First-principles data

| Compound | Space group | Case | Functional | Remark | Result |
|---|---|---|---|---|---|
| hcp Sn | - | - | DFT-r2SCAN | - | density of states within about 0.4 eV of the Fermi level 0.528 states/eV per atom |
| Ta3VW2N6 | Pmm2 | +1.5% biaxial strain in the (001) plane | DFT-r2SCAN | - | density of states within about 0.4 eV of the Fermi level 0.346 states/eV per atom; energy relative to the unstrained cell 11.14 meV/atom; mean in-plane stress, positive in tension 11.59 GPa |
| Li6FeCl8 | Fm-3m | - | DFT (LDA) | doubtful | density of states within about 0.4 eV of the Fermi level 0.255 states/eV per atom; spin polarisation near the Fermi level -99.24 % |
| ordered CuS0.5Se0.5 | P3m1 | under biaxial strain of -1% in the (100) plane | DFT-PBEsol | - | density of states within about 0.4 eV of the Fermi level 0.344 states/eV per atom; energy relative to the unstrained cell 1.119 meV/atom; mean in-plane stress, positive in tension -0.944 GPa |
| Li13Sn5 | P-3m1 | uniaxial ε_[1-100] = +1.6%, ε_⊥ = 0 | DFT-PBE | - | density of states within about 0.4 eV of the Fermi level 0.185 states/eV per atom |
| W2GeSiO8 | Cmm2 | - | DFT-PBE | - | density of states within about 0.4 eV of the Fermi level 0.273 states/eV per atom |
| MoSe2 | Pa-3 | at p = 1.5 GPa | rev-vdW-DF2 | - | density of states within about 0.4 eV of the Fermi level 0.626 states/eV per atom; spin polarisation near the Fermi level -14.18 %; largest spin moment on one atom 1.663 μB |
| TiV3O8 | P2/m | - | vdW-DF-C09 | - | density of states within about 0.4 eV of the Fermi level 0.474 states/eV per atom; spin polarisation near the Fermi level 82.89 %; largest spin moment on one atom 1.164 μB |
| W3PtS2Se6 | P3m1 | - | DFT-PBE | - | density of states within about 0.4 eV of the Fermi level 0.230 states/eV per atom |
| ordered WGe0.6Si1.4 | Fmm2 | +1% axial strain in the [100] direction | DFT-PBE | - | density of states within about 0.4 eV of the Fermi level 0.175 states/eV per atom; energy relative to the unstrained cell 1.746 meV/atom; uniaxial stress, positive in tension 4.017 GPa |
| SnPt3SSe7 | P3m1 | +1.6% biaxial strain in the (0001) plane | PBE+D3(BJ) | - | density of states within about 0.4 eV of the Fermi level 0.228 states/eV per atom; energy relative to the unstrained cell 5.363 meV/atom; mean in-plane stress, positive in tension 2.526 GPa |
| Re2MoO9 | Cmmm | - | DFT-PBEsol | doubtful | density of states within about 0.4 eV of the Fermi level 0.300 states/eV per atom |
| Sr2Cu3InO7 | Pmmm | -1% axial strain in the [001] direction | DFT-PBEsol | - | density of states within about 0.4 eV of the Fermi level 0.296 states/eV per atom |
| InNaO | P4/mmm | - | PBE+U+D3(BJ) | - | density of states within about 0.4 eV of the Fermi level 0.231 states/eV per atom |
| La3Ir4Fe4B6 | Fmm2 | - | DFT-r2SCAN | - | density of states within about 0.4 eV of the Fermi level 0.365 states/eV per atom; spin polarisation near the Fermi level -0.16 %; largest spin moment on one atom 1.921 μB |
| CdSn2O3 | P4/nmm | - | DFT (LDA) | - | density of states within about 0.4 eV of the Fermi level 0.205 states/eV per atom |